{"compound": "trigonal In3As2P", "space_group": "P3m1", "method": "DFT (PBEsol)", "formation energy from the elements [eV per atom]": -0.19}
{"compound": "WGeO4", "space_group": "Cmmm", "method": "AM05", "formation energy from the elements [eV per atom]": -1.65}